First-principles data

Compound  Space group  Method  Average distance between Ca and its 11 nearest neighbours [angstrom]
Na3SrCa2AsSb2  Amm2, No. 38  HSE06 hybrid DFT  3.500